Calculated properties

Li2ThN2 (P-3m1); r²SCAN+rVV10; total magnetic moment per atom 0.00 Bohr magnetons per atom
half-Heusler ZrIrAs (F-43m); r²SCAN; total magnetic moment per atom 0.00 Bohr magnetons per atom
In2MoS2 (R3m, rhombohedral); r²SCAN+rVV10; total magnetic moment per atom 0.00 Bohr magnetons per atom
BaCa2TiO5 (Immm, orthorhombic); r²SCAN; total magnetic moment per atom 0.00 Bohr magnetons per atom
Li2Mo3Ir15 (Cmmm, orthorhombic); r²SCAN; total magnetic moment per atom 0.00 Bohr magnetons per atom
K2AuBi (Cmcm, orthorhombic); r²SCAN+rVV10; total magnetic moment per atom 0.00 Bohr magnetons per atom
SrThCu2Sn2 (P-3m1, trigonal); r²SCAN; total magnetic moment per atom 0.00 Bohr magnetons per atom
KIO3 (P-421c); r²SCAN; total magnetic moment per atom 0.00 Bohr magnetons per atom
PbSn4SiO4(PO4)2 (P21); r²SCAN+rVV10; total magnetic moment per atom 0.00 Bohr magnetons per atom
Li2Pt2ZnGe2 (Pmm2); GGA-PBEsol; total magnetic moment per atom 0.00 Bohr magnetons per atom
Rb4GeSi2Te6 (P1, triclinic); r²SCAN; total magnetic moment per atom 0.00 Bohr magnetons per atom
Ba3Rh4Pb4 (I-43m, cubic); r²SCAN; total magnetic moment per atom 0.00 Bohr magnetons per atom
ScZrAl4 (R-3m, rhombohedral); r²SCAN; total magnetic moment per atom 0.00 Bohr magnetons per atom
AlPS4 (Cmcm); optB86b-vdW; total magnetic moment per atom 0.00 Bohr magnetons per atom
GaSe (P2/m); r²SCAN+rVV10; total magnetic moment per atom 0.00 Bohr magnetons per atom
Na21Ba5B24 (P4/mmm, tetragonal); r²SCAN; total magnetic moment per atom 0.00 Bohr magnetons per atom